formula; space group; case; theory; remark; result
GaSb; F-43m; substitutional S solute on the Sb site at a coherent (111) twin boundary, rotation-type twin, total supercell charge +1; PBEsol on r2SCAN geometries; not checked against measurements; dopant segregation energy at the site closest to the fault plane, taken from the side of the polar fault with the lower dopant energy, negative values meaning segregation is favored -0.016 eV
AlN; P63mc; Mg on Al's site at the I1 stacking fault on (0001), charge -1; PBEsol on rescaled r2SCAN geometries (VASP); "not checked against measurements; uncertain by about 0.01 eV from the potential step across the fault"; "dopant segregation energy at the site closest to the fault plane, taken from the side of the polar fault with the lower dopant energy, negative values meaning segregation is favored 0.198 eV; minimum segregation energy over sites near the planar fault, for the side of the polar fault on which the defect has the lower energy, negative if bound to the fault 0.000 eV"
Pt; Fm-3m; substitutional Se solute on the Pt site at a coherent (111) twin boundary; RPBE on r2SCAN geometries; "not checked against measurements; a lower structure may be missing"; E_seg at the site nearest the fault plane, negative for binding -0.106 eV
Al; Fm-3m; Sb on Al's site at the intrinsic stacking fault on (111); RPBE on rescaled r2SCAN geometries (VASP); not checked against measurements; E_seg at the site nearest the fault plane, negative for binding -0.122 eV
SiC; P63mc; bismuth occupying the silicon site at a single Shockley fault with (3,1) stacking on the (0001) plane, 4H polytype, Zhdanov notation read towards the Si face, charge state +1; PBEsol on rescaled r2SCAN geometries (VASP); "not checked against measurements; uncertain by about 0.005 eV from the potential step across the fault"; "segregation energy (on the site nearest the fault plane, negative if bound, from the bulk's hexagonal site, from the side of the polar fault on which the guest's energy is lower) 0.072 eV; segregation energy (on the lowest site near the fault, negative if bound, from the bulk's hexagonal site, from the side of the polar fault on which the guest's energy is lower) 0.074 eV"
GaN; F-43m; arsenic replacing gallium at the intrinsic stacking fault on the (111) plane, charge state 0; PBEsol on r2SCAN geometries; "not checked against measurements; a lower structure may be missing"; "E_seg at the site nearest the fault plane, negative for binding -0.075 eV; segregation energy at the lowest-energy site near the fault (negative = bound) -0.049 eV"
Nb; Im-3m; substitutional Al solute on the Nb site at a coherent (112) twin boundary, after shear displacement parallel to the boundary plane, starting from the ideal structure; DFT (r2SCAN); "not checked against measurements; the reference site may not be converged"; E_seg at the site nearest the fault plane, negative for binding -0.099 eV
one substitutional boron atom on the molybdenum sublattice 1.7 Å below the hexagonal MoSi2(10-11) surface terminated by silicon; -; B displaced from the lattice site after relaxation; BEEF-vdW on rescaled rev-vdW-DF2 geometries; "the same calculation in rev-vdW-DF2 missed its lab check on pure metals; reference state: metastable, as the impurity lies lower away from the site"; energy change on moving the impurity to this site from an equivalent site 4.6 Å below the surface -2.01 eV
Ru; P63/mmc; Al on Ru's site at the top of the slip by 1/3[-12-10] on (10-10); DFT (r2SCAN); not checked against measurements; "E_seg at the site nearest the fault plane, negative for binding -0.344 eV; segregation energy at the lowest-energy site near the fault (negative = bound) -0.591 eV"
substitutional Sb at the Ni site 0.7 Å below the Si-terminated NiSi2(111) surface; -; Sb displaced from the lattice site after relaxation; rev-vdW-DF2; "this method missed its lab check on pure metals; reference state: metastable, as a structure with a displaced host atom lies lower"; energy change on moving the impurity to this site from an equivalent site 3.8 Å below the surface -3.98 eV
Mo; Im-3m; Zn_Mo at the unstable stacking fault along the 1/2[1-11] slip path on (110); DFT (r2SCAN); not checked against measurements; "E_seg at the site nearest the fault plane, negative for binding -0.602 eV; Δγ per 1% of sites (dilute random solution estimate) -25.4 mJ/m²"
C; Fd-3m; substitutional Sb solute on the C site at a coherent (111) twin boundary, charge state +1; DFT (r2SCAN); not checked against measurements; E_seg at the site nearest the fault plane, negative for binding -0.459 eV
AlP; F-43m; silicon replacing aluminum at the intrinsic stacking fault on the (111) plane, charge state +1; r2SCAN (VASP); "not checked against measurements; uncertain by about 0.005 eV from the potential step across the fault"; "dopant segregation energy at the site closest to the fault plane, taken from the side of the polar fault with the lower dopant energy, negative values meaning segregation is favored 0.056 eV; minimum segregation energy over sites near the planar fault, for the side of the polar fault on which the defect has the lower energy, negative if bound to the fault 0.010 eV"
Cu_Co in CoSi(100) (Co/Si-terminated, site depth 3.0 Å); -; -; r2SCAN+rVV10 on rescaled rev-vdW-DF2 geometries; "the same calculation in rev-vdW-DF2 missed its lab check on pure metals; the slab may have a lower magnetic state"; energy change on moving the impurity to this site from an equivalent site 4.3 Å below the surface -0.16 eV
Au; Fm-3m; substitutional V solute on the Au site at a coherent (111) twin boundary; PBEsol on r2SCAN geometries; not checked against measurements; "E_seg at the site nearest the fault plane, negative for binding 0.064 eV; segregation energy at the lowest-energy site near the fault (negative = bound) 0.028 eV"
Si; Fd-3m; interstitial Cr at the intrinsic stacking fault on (111), charge +1; DFT (r2SCAN); not checked against measurements; "segregation energy at the lowest-energy site in the fault (negative = bound) 0.002 eV; segregation energy at the lowest-energy site near the fault (negative = bound) -0.010 eV"
substitutional Zn at the Si site 0.4 Å below the Sc-terminated ScSi(010) surface; -; axes c < a < b; RPBE on rescaled rev-vdW-DF2 geometries; "the same calculation in rev-vdW-DF2 missed its lab check on pure metals; reference state: run without spin, though it may be magnetic"; energy change on moving the impurity to this site from an equivalent site 5.4 Å below the surface -0.28 eV
Ir; Fm-3m; substitutional Nb solute on the Ir site at a coherent (111) twin boundary; RPBE on r2SCAN geometries; "not checked against measurements; the reference site may not be converged"; "E_seg at the site nearest the fault plane, negative for binding -0.107 eV; segregation energy at the lowest-energy site near the fault (negative = bound) -0.146 eV"
Hf; P63/mmc; Zr on Hf's site at the I2 stacking fault on (0001); DFT (r2SCAN); not checked against measurements; E_seg at the site nearest the fault plane, negative for binding -0.024 eV
W; Im-3m; substitutional Sb solute on the W site at a coherent (112) twin boundary; RPBE on r2SCAN geometries; not checked against measurements; "E_seg at the site nearest the fault plane, negative for binding -0.303 eV; segregation energy at the lowest-energy site near the fault (negative = bound) -0.453 eV"
ZnO; P63mc; sodium interstitial at the I2 intrinsic stacking fault on the (0001) plane, charge state +1; PBEsol on r2SCAN geometries; not checked against measurements; "minimum segregation energy over sites in the planar fault, for the side of the polar fault on which the defect has the lower energy, negative if bound to the fault 0.738 eV; minimum segregation energy over sites near the planar fault, for the side of the polar fault on which the defect has the lower energy, negative if bound to the fault 0.011 eV"
Ta; Im-3m; Nb_Ta at the unstable stacking fault along the 1/2[1-11] slip path on (110); DFT (r2SCAN); not checked against measurements; "E_seg at the site nearest the fault plane, negative for binding -0.015 eV; Δγ per 1% of sites (dilute random solution estimate) -0.6 mJ/m²"
Ge; Fd-3m; gallium replacing germanium at the intrinsic stacking fault on the (111) plane, charge state -1; HSE06 on r2SCAN geometries (VASP); not checked against measurements; "E_seg at the site nearest the fault plane, negative for binding 0.016 eV; segregation energy at the lowest-energy site near the fault (negative = bound) 0.003 eV"
InAs; F-43m; Ga_In at the (110) APB, with an in-plane translation away from the ideal structure, q = 0; DFT (r2SCAN); "not checked against measurements; the reference site may not be converged"; E_seg at the site nearest the fault plane, negative for binding -0.065 eV
In_Ni in NiSi(111) (Ni/Si-terminated, site depth 0.5 Å); -; axis convention b < a < c; r2SCAN+rVV10 on rescaled rev-vdW-DF2 geometries; "the same calculation in rev-vdW-DF2 missed its lab check on pure metals; a host atom moved far off its site; reference state: metastable, as a structure with a displaced host atom lies over 1 eV lower"; energy change on moving the impurity to this site from an equivalent site 4.0 Å below the surface -3.16 eV
Cu; Fm-3m; interstitial O at the intrinsic stacking fault on (111); RPBE on r2SCAN geometries; not checked against measurements; segregation energy at the lowest-energy site in the fault (negative = bound) -0.221 eV
substitutional B at the Ti site 1.8 Å below the Si-terminated C54-TiSi2(111) surface; -; off-site relaxation of B, indices for a cell with a < b < c; rev-vdW-DF2; "this method missed its lab check on pure metals; the clean surface is partly reconstructed; a host atom moved far off its site; metastable, as the impurity lies lower away from the site; reference state: metastable, as the impurity lies lower away from the site"; energy change on moving the impurity to this site from an equivalent site 4.7 Å below the surface -0.76 eV
InP; F-43m; substitutional Sc solute on the In site at a coherent (111) twin boundary, rotation-type twin, total supercell charge 0; HSE06 on r2SCAN geometries (VASP); not checked against measurements; E_seg at the site nearest the fault plane, negative for binding -0.029 eV
RuAl; Pm-3m; Pt_Ru at the (112) APB, R = 1/2[11-1], after in-plane sliding away from the ideal structure; RPBE on r2SCAN geometries; not checked against measurements; "E_seg at the site nearest the fault plane, negative for binding 0.767 eV; segregation energy at the lowest-energy site near the fault (negative = bound) 0.329 eV"
InN; P63mc; As on In's site at the inversion domain boundary of the type IDB* on (10-10), charge 0; DFT (r2SCAN); not checked against measurements; "E_seg at the site nearest the fault plane, negative for binding 0.016 eV; segregation energy at the lowest-energy site near the fault (negative = bound) -0.212 eV"
Al_Rh in Rh(110) (site depth 1.2 Å); -; -; rev-vdW-DF2; "this method missed its lab check on pure metals; reference state: run without spin, though it may be magnetic"; energy change on moving the impurity to this site from an equivalent site 5.2 Å below the surface -0.23 eV
Cl occupying a single Si vacancy 3.1 Å below the δ-Ni2Si(100) surface with Ni termination; -; axis convention b < a < c; BEEF-vdW on rescaled rev-vdW-DF2 geometries; "the same calculation in rev-vdW-DF2 missed its lab check on pure metals; reference state: metastable, as a structure with a displaced host atom lies lower"; energy change on moving the impurity to this site from an equivalent site 3.5 Å below the surface 0.17 eV